Calculated properties

amorphous InGaZnO4 of low density (4.75 g/cm³), In atom (bonded to 5 O; 3.79 Å from the defect) at an O vacancy holding one H (charge -1; as H on metal; the missing O was bonded to 1 In, 2 Ga and 1 Zn; nearest metals Ga at 1.9 Å, Ga at 2.2 Å, In at 2.3 Å, Ga at 2.9 Å and Zn at 3.0 Å)
functional: HSE06 on r²SCAN geometries
remark: such values missed their lab check, which had only other elements; a learned potential made the glass; metals trap two of the electrons, and in HSE06 such forms are almost never as stable as charge +1
C_Q (e²qQ/h) of ¹¹⁵In: 209 MHz

a-In-Ga-O (cation ratio In:Ga = 1:1), In atom (bonded to 6 O at 2.07 to 2.59 Å), quenched, defect-free, sample ID 2
functional: r2SCAN meta-GGA
remark: such values missed their lab check, which had only other elements; a learned potential made the glass
C_Q (e²qQ/h) of ¹¹⁵In: -243 MHz
EFG asymmetry parameter η: 0.75

amorphous In-Ga-Zn oxide (In:Ga:Zn = 5:1:3), In atom (bonded to 6 O at 2.11 to 2.40 Å) (the lower in coupling of 2 such), defect-free, quenched sample 1
functional: HSE06 on r²SCAN geometries
remark: such values missed their lab check, which had only other elements; a learned potential made the glass; the sign means little, as η is near 1
C_Q (e²qQ/h) of ¹¹⁵In: 51 MHz

amorphous InGaZnO_x (In/Ga/Zn molar ratio 4/1/1), In atom (bonded to 5 O and 1 H; to 6 O without the defect; 2.19 Å from the defect) at an O vacancy holding two H (charge +2; as one H on metal and a hydroxyl; the missing O was bonded to 3 In and 1 Ga; nearest metals In at 2.2 Å, In at 2.2 Å, In at 2.3 Å, Ga at 2.4 Å and In at 3.1 Å)
functional: LAK on r²SCAN geometries
remark: such values missed their lab check, which had only other elements; a learned potential made the glass; the sign means little, as η is near 1
C_Q (e²qQ/h) of ¹¹⁵In: -134 MHz